Within DFT-LDA, La2PdZnSb2O2 (space group P-4m2) is found to have a calculated electronic band gap of 0.0 eV.
ordered GaP0.5As0.5 (space group P3m1) (on the lattice of In2PAs) was studied in r²SCAN (remark: without LO-TO splitting), where its highest Γ-point phonon frequency equals 288 cm-1.
VPt2Te6 (space group P-3m1) was studied in rev-vdW-DF2, where its mean atomic volume equals 26 Å³/atom.
C2H4N2S2 (space group P2_1/c) was studied in HSE06+D3(BJ), where its average electron effective mass equals 1.24 m_0.